Simulation summary

Q: What does r2SCAN molecular dynamics give for the recoil ejection of Cl from the surface of initially bare TiN(100), then modified (N replaced by 3 Cl: 1.4 per nm²) (kick along the outward normal to the Cl atom, which has 1 Cl-Ti bond to the surface and is outermost, 0.71 nm² cell at 0 K, one trajectory after a recoil of 4.37 eV) (remark: the fragment may still share charge with the slab where its flight was stopped)?
A: The spin moment inside the atomic spheres of the chlorine at 10.64 fs is 0.00 Bohr magnetons, the spin moment inside the atomic spheres of the chlorine at 23.6 fs is 0.00 Bohr magnetons, the spin moment inside the atomic spheres of the chlorine at 39.05 fs is 0.00 Bohr magnetons, the spin moment inside the atomic spheres of the chlorine at 55.89 fs is 0.00 Bohr magnetons and the spin moment inside the atomic spheres of the chlorine at 72.73 fs is 0.00 Bohr magnetons.

Q: What does r2SCAN molecular dynamics give for the recoil ejection of Cl from the surface of Ge(100)-(2×1), with one Cl on each dimer atom (kick along the outward normal to the Cl atom, which has 1 Cl-Ge bond to the surface and is outermost, 1.28 nm² cell at 0 K, one trajectory after a recoil of 4.043 eV)?
A: The spin moment inside the atomic spheres of the chlorine at 13.19 fs is 0.00 Bohr magnetons, the spin moment inside the atomic spheres of the chlorine at 25.24 fs is 0.00 Bohr magnetons, the spin moment inside the atomic spheres of the chlorine at 43.66 fs is 0.00 Bohr magnetons, the spin moment inside the atomic spheres of the chlorine at 68.14 fs is 0.46 Bohr magnetons and the spin moment inside the atomic spheres of the chlorine at 99.4 fs is 0.51 Bohr magnetons.

Task: estimate the r2SCAN molecular dynamics result for the recoil ejection of Cl from the surface of copper (110) (clean starting surface, added chlorine coverage 2.8 nm⁻²) (PKA: outermost Cl with 2 Cl–Cu bonds to the surface, E<sub>PKA</sub> = 4.061 eV, direction: outward normal, cell: 0.72 nm², temperature: 0 K, one trajectory).
Answer: spin moment inside the atomic spheres of the chlorine at 13 fs 0.00 Bohr magnetons, spin moment inside the atomic spheres of the chlorine at 24.46 fs 0.00 Bohr magnetons, spin moment inside the atomic spheres of the chlorine at 41.22 fs 0.00 Bohr magnetons, spin moment inside the atomic spheres of the chlorine at 62.52 fs 0.00 Bohr magnetons, spin moment inside the atomic spheres of the chlorine at 84.13 fs 0.00 Bohr magnetons and spin moment inside the atomic spheres of the chlorine at 115.39 fs 0.00 Bohr magnetons